First-principles data

Compound, System, Theory, Remark, Result
gaseous Fe(C6H6), name: (benzene)iron, ωB97M-V//ωB97X-D3(BJ), spin-contaminated, Fe 3d character of the vertically ionized orbital 61 %; C 2p character of the vertically ionized orbital 37 %; root-mean-square orbital radius r_rms of the electron removed by vertical ionization 1.5 angstrom
gaseous FeI2(CO)4, name: tetracarbonyldiiodoiron, ωB97M-V//ωB97X-D3(BJ), -, Fe 3d character of the vertically ionized orbital 64 %; I 5p character of the vertically ionized orbital 34 %; root-mean-square orbital radius r_rms of the electron removed by vertical ionization 1.9 angstrom
gaseous Fe(C4H6)(CO)3, name: (butadiene)tricarbonyliron, ωB97M-V//ωB97X-D3(BJ), -, Fe 3d character of the vertically ionized orbital 59 %; C 2p character of the vertically ionized orbital 27 %; O 2p character of the vertically ionized orbital 8 %; root-mean-square orbital radius r_rms of the electron removed by vertical ionization 1.6 angstrom
gaseous Fe(CO)3(SMe2), name: tricarbonyl(dimethyl sulfide)iron, ωB97M-V//ωB97X-D3(BJ), a ground state's spin is unsure, Fe 3d character of the vertically ionized orbital 59 %; C 2p character of the vertically ionized orbital 20 %; O 2p character of the vertically ionized orbital 15 %; root-mean-square orbital radius r_rms of the electron removed by vertical ionization 1.6 angstrom
gaseous Fe(CO)3(NCMe), name: (acetonitrile)tricarbonyliron, ωB97M-V//ωB97X-D3(BJ), -, Fe 3d character of the vertically ionized orbital 59 %; C 2p character of the vertically ionized orbital 20 %; O 2p character of the vertically ionized orbital 15 %; root-mean-square orbital radius r_rms of the electron removed by vertical ionization 1.6 angstrom
gaseous FeCp(SiH3)(CO)2, name: dicarbonyl(cyclopentadienyl)(silyl)iron, ωB97M-V//ωB97X-D3(BJ), -, Fe 3d character of the vertically ionized orbital 76 %; C 2p character of the vertically ionized orbital 13 %; O 2p character of the vertically ionized orbital 8 %; root-mean-square orbital radius r_rms of the electron removed by vertical ionization 1.3 angstrom
gaseous FeF2(CO)2, name: dicarbonyldifluoroiron, ωB97M-V//ωB97X-D3(BJ), -, Fe 3d character of the vertically ionized orbital 88 %; C 2p character of the vertically ionized orbital 5 %; root-mean-square orbital radius r_rms of the electron removed by vertical ionization 1.1 angstrom
gaseous Fe(CO)3(CNMe), name: tricarbonyl(methyl isocyanide)iron, ωB97M-V//ωB97X-D3(BJ), a ground state's spin is unsure, Fe 3d character of the vertically ionized orbital 59 %; C 2p character of the vertically ionized orbital 21 %; O 2p character of the vertically ionized orbital 15 %; root-mean-square orbital radius r_rms of the electron removed by vertical ionization 1.6 angstrom
gaseous FeBr2(CO)4, name: dibromotetracarbonyliron, ωB97M-V//ωB97X-D3(BJ), -, Fe 3d character of the vertically ionized orbital 72 %; Br 4p character of the vertically ionized orbital 26 %; root-mean-square orbital radius r_rms of the electron removed by vertical ionization 1.6 angstrom